Calculated properties

reaction Mo(CH2CHCH2)Cp(CO)2* → Mo(CH2CCH2)Cp(CO)2* + H* on Mo(321) precovered with 1.8 CH2CHCH2 per nm², slab cell with a surface area of 1.67 nm²
functional: optB88-vdW//rev-vdW-DF2
remark: the same calculation in rev-vdW-DF2 missed its lab check on clean surfaces' barriers; the layer rearranges into a higher form than its reference, and a lower one may exist; the search may have missed a lower arrangement of the layer; the clean surface was searched harder than the layer; it binds differently on the clean surface
change in transition-state energy from the clean surface, with both energies relative to the gas: 1.00 eV

the reaction HCOOH* → COOH* + H* on Ru(10-15) precovered with 2.2 tmm per nm², 1.35 nm² cell, tmm: trimethylenemethane
functional: rev-vdW-DF2
remark: this method missed its lab check on clean surfaces' barriers; the layer has a lower arrangement that the search missed; the barrier may be too high, as the path starts above the reactants' lowest state; counts from the reactant's rearranged layer; the top may be too high, as its layer is in a higher form than the reactant's; the search may have missed a lower arrangement of the layer; the clean surface's value is doubtful
change in transition-state energy from the clean surface, with both energies relative to the gas: 0.41 eV